First-principles data

With HSE06, we obtain for orthorhombic Cd$_{2}$TeSe (No. 26) a lattice constant a of 4.495 Å, a lattice constant b of 7.770 Å, a lattice constant c of 7.347 Å, a density of 5.583 g/cm³, a mean distance to the nearest neighbour of 2.711 Å and a mean distance from Te to its 4 nearest neighbours of 2.828 Å.

Calculations on the (100) tetragonal ZrTa$_{2}$N surface (No. 129) (9.9 Å thick film) with r2SCAN yield a work function of 3.54 eV.

Calculations on the (100) tetragonal CaRhGeSi$_{2}$ surface (No. 107) (4.2 Å thick film) with PET-OMAD-S (machine-learned potential) yield a surface energy of 1.09 J/m².

Calculations on LaFeCN (P4/nmm) with WC (remark: doubtful: it includes the strain energy of another functional's geometry) yield a formation energy of -0.67 eV per atom.